DFT results

* PtSe2 (top)/ZrS2 (bottom) bilayer with antiparallel alignment and AbC AcB stacking, sites lettered from the bottom, anions in capitals, strained to a common lattice: rev-vdW-DF2 (remark: not checked against measurements) VBM relative to the vacuum level above -5.809 eV, conduction band minimum relative to the top vacuum level -5.443 eV
* α-In2Se3 homobilayer in the AbBcA BaCcB configuration with both tetrahedrally coordinated sides at the outer surfaces, at +4% biaxial strain, sites lettered from the bottom, anions in capitals: r2SCAN+rVV10 (remark: not checked against measurements) highest valence-band energy minus the top-side vacuum energy, at 0.44 of the way from the Γ point to the K point -5.306 eV, layer 1 contribution to the VBM (layers counted from the bottom) 50 %, layer 2 contribution to the VBM (layers counted from the bottom) 50 %, conduction band edge at Γ with respect to the vacuum level above the slab -4.752 eV, CBM weight on layer 1 from the bottom 51 %, CBM weight on layer 2 from the bottom 49 %